Calculated properties

crystal, symmetry, case, method, remark, energy of substitution [eV]
high-pressure cubic PdF2, -, "Sb_Pd defect, sublattice concentration 1/8", r²SCAN+rVV10, doubtful: it includes the strain energy of another functional's geometry, -2.94
CrB-type TaB, -, "Ti_Ta defect, sublattice concentration 1/14", r²SCAN+SOC, doubtful: it includes the strain energy of another functional's geometry, -0.36
Cd5S3Te2, "R3m, no. 160", "I_S defect (site 2 of 3), sublattice concentration 1/12", DFT-r2SCAN, doubtful, 1.06
NbS, "P3m1, no. 156", "Y_Nb defect, sublattice concentration 1/18", DFT-r2SCAN, -, -1.51
RuAl6, "Cmcm, no. 63", "Mg_Ru defect, sublattice concentration 1/4", MACE-MPA-0 (machine-learned potential), -, 3.73
Mg2Sc3Pd3, "P63/mcm, no. 193", "Lu_Sc defect, sublattice concentration 1/12", DFT-r2SCAN, -, -0.08
ZrPdAs, "P31m, no. 157", "Hf_Zr defect, sublattice concentration 1/9", DFT-HSE06, -, 0.40
chalcopyrite CuInTe2, -, "Tl_In defect, sublattice concentration 1/10", DFT-r2SCAN, -, 0.78